Computed values

LDA run on USbTe (P4/nmm) (remark: doubtful: it includes the strain energy of another functional's geometry) finished: enthalpy of formation = -0.4 eV/atom
r2SCAN run on BaMg₂Ga₆ intermetallic (Immm, no. 71), Zn atom occupying a Ga lattice site (Zn(Ga)) (3-fold site), 1-in-24 replacement finished: ΔE_sub = 0.2 eV
r2SCAN+SOC run on Pa₃P₄ (protactinium phosphide) (I4̄3d, no. 220) finished: density of states N(E) averaged over approximately E_F ± 0.4 eV = 1.441 states/eV per atom
PBEsol run on VCr3Fe10 (Amm2) finished: V/N = 11 Å^3/atom
r2SCAN+rVV10 run on Sc₃TiFe₈ intermetallic (R3m, no. 160), neutral vacant Fe site (Va(Fe)) (site 4 of 4), simulation box of 36 atoms (remark: doubtful) finished: density of states N(E) averaged over approximately E_F ± 0.4 eV = 0.569 states/eV per atom, spin polarization P close to the Fermi level = -32.45 %, net magnetic moment of the simulation cell (spin only) = 39.45 μ_B, maximum local spin moment = 2.648 μ_B
HSE06 run on NbRu2NiAl2 (Amm2), (010) surface, 8.4 Å film finished: work function φ = 4.7 eV
HSE06 run on Al4 Ga1 P2 Sb3 (Cm, no. 8), (010)-oriented surface, t_film = 6.2 Å finished: average distance from each atom to its closest neighbor = 2.464 Å, film thickness t from the outermost nuclear positions = 4.897 Å, shortest interatomic distance d_min = 2.319 Å
TPSS run on Pd4 S3 Se5 (R3, no. 146) (remark: doubtful: it includes the strain energy of another functional's geometry) finished: energy of mixing ΔE_mix (reference states: PdSe₂ and PdS₂, both in space group Pa3̄) = 18.43 meV/atom
LDA run on VCoNi₂Si₅ (vanadium cobalt nickel silicide) (Imm2, no. 44), (100)-oriented surface, t_film = 3.8 Å finished: density of states N(E) averaged over approximately E_F ± 0.2 eV = 0.601 states/eV per atom
r2SCAN run on V₂MoIr intermetallic (Fm3̄m, no. 225) finished: density of states N(E) averaged over approximately E_F ± 0.4 eV = 1.079 states/eV per atom
r2SCAN run on As1 Mg1 P1 (Pna2₁, no. 33) finished: V/N = 25 Å^3/atom
r2SCAN run on In4Al3As6Sb (Cm), neutral As vacancy (site 3 of 6), 42-atom cell (remark: doubtful: the moment doesn't fit the electron count, so bands are partly filled on this k-mesh) finished: net magnetic moment of the simulation cell (spin only) = 0.875 μ_B, maximum local spin moment = 0.096 μ_B
PBEsol run on RhCo₂Ni₃Al₆ intermetallic (Amm2, no. 38), Fe atom occupying a Co lattice site (Fe(Co)) (site 2 of 2), 1-in-4 replacement finished: density of states N(E) averaged over approximately E_F ± 0.4 eV = 0.480 states/eV per atom
PBEsol run on Tl4PbTe3 (I4/mcm), Br substituting for Te (8-fold site), 1 in 12 (remark: doubtful) finished: ΔE_sub = -0.6 eV
r2SCAN+D3(BJ) run on BaPt₂Al₂ intermetallic (P4/nmm, no. 129) finished: density of states N(E) averaged over approximately E_F ± 0.4 eV = 0.530 states/eV per atom
DSH run on MgCdZn₂Te₄ (magnesium cadmium zinc telluride) (I4̄, no. 82) finished: calculated largest gap near E_F = 2.718 eV, calculated energy gap between occupied and unoccupied states = 2.718 eV
HSE06 run on SrOs₂O₆ (strontium osmium oxide) (P3̄1m, no. 162) (remark: doubtful: it includes the strain energy of another functional's geometry) finished: enthalpy of formation = -1.3 eV/atom
PBEsol run on Pb1 S1 Se1 Sn1 (R3̄m, no. 166), (101̄0)-oriented surface, t_film = 6.0 Å finished: surface formation energy = 0.4 J m⁻²
PBEsol run on LaIrRhAs₂ (lanthanum iridium rhodium arsenide) (Cmme, no. 67), Si atom occupying an As lattice site (Si(As)) (4-fold site), 1-in-12 replacement finished: density of states N(E) averaged over approximately E_F ± 0.4 eV = 0.586 states/eV per atom
HSE06 run on Y₂InSn₂ intermetallic (P4/mbm, no. 127), (100)-oriented surface, t_film = 15.4 Å (remark: doubtful) finished: density of states N(E) averaged over approximately E_F ± 0.2 eV = 0.324 states/eV per atom
rev-vdW-DF2 run on CdSnO₂ (cadmium tin oxide) (P1, no. 1), neutral vacant Sn site (Va(Sn)) (site 1 of 3), simulation box of 24 atoms finished: net magnetic moment of the simulation cell (spin only) = 0.091 μ_B, maximum local spin moment = 0.011 μ_B
HSE06 run on Cu₅Zn₆ intermetallic (Immm, no. 71), (001)-oriented surface, t_film = 11.3 Å finished: work function φ = 4.5 eV
r2SCAN run on Ga6AlAs4Sb3 (P1) finished: unit-cell edge length a = 4.156 Å, cell parameter along the b axis = 7.182 Å, c lattice constant = 12.44 Å
r2SCAN run on CsLi₂BaBr₅ (cesium lithium barium bromide) (P4/mmm, no. 123), Gd atom occupying a Ba lattice site (Gd(Ba)), 1-in-4 replacement finished: ΔE_sub = 2.7 eV